First-principles data

TASK predicts that the (010) surface of Te (P212121) (17.0 Å film) has an E_vac − E_VBM of 4.6 eV. Measurements on Te (P3121) find an ionisation energy of 4.9 eV (photoemission threshold). HSE06 predicts that a (101)-oriented slab of Mg-Pd-Ag compound Mg₅PdAg₄ (about 13 Å thick ({510} on the underlying cubic axes), with Au for the outermost Ag) has a DOS within ~0.2 eV of E_F of 0.271 states/eV per atom.